First-principles data

Mg at the Σ5 (210)[001] symmetric tilt grain boundary in fcc Rh, 1.24 solute atoms per nm² / PBEsol (remark: the same calculation in r2SCAN missed its lab check) / segregation energy from its most stable site in bulk Rh (negative if bound) (most stable site): -0.53 eV